OFR2 run on MnFeCo2 (P4/mmm) finished: net magnetic moment = 2.24 μB/atom
HSEsol run on orthorhombic CdSnO3 finished: net magnetic moment = 0.00 μB/atom
r2SCAN run on CaNiAl4 (Pmma) finished: net magnetic moment = 0.00 μB/atom
r2SCAN run on InCrO3 (R-3, No. 148) finished: net magnetic moment = 0.00 μB/atom
r2SCAN run on Ag24CoSb7O32 (P1, No. 1) (remark: the magnetic order is undecided) finished: net magnetic moment = 0.03 μB/atom
r2SCAN run on B2 YMg finished: net magnetic moment = 0.00 μB/atom
r2SCAN run on AlIrO4 (P21/c) finished: net magnetic moment = 0.00 μB/atom
HSE06 run on La3Mn2Sb3O14 (R-3m, No. 166) (remark: the magnetic order is undecided) finished: net magnetic moment = 0.00 μB/atom
r2SCAN run on Zr2TiGeO8 (P2, No. 3) finished: net magnetic moment = 0.00 μB/atom
r2SCAN run on Mn2Fe5Al (R-3m, No. 166) finished: net magnetic moment = 2.44 μB/atom
r2SCAN run on Pd2Cu13 (P-1, No. 2) finished: net magnetic moment = 0.00 μB/atom
r2SCAN+rVV10 run on K3Tl3Bi2 (Cmcm, No. 63) finished: net magnetic moment = 0.00 μB/atom
HSE06 run on CdAl4O7 (C2/c, No. 15) finished: net magnetic moment = 0.00 μB/atom
r2SCAN+rVV10 run on MgIn2Se2S2 (R-3m) finished: net magnetic moment = 0.00 μB/atom
r2SCAN+rVV10 run on Sn4As3 (R-3m, No. 166) finished: net magnetic moment = 0.00 μB/atom
r2SCAN run on UPtGa (P-62m) finished: net magnetic moment = 0.00 μB/atom; vs measured: saturation moment per atom 0.4 μB (Fe2P type, polycrystal, 4.2 K, spontaneous moment)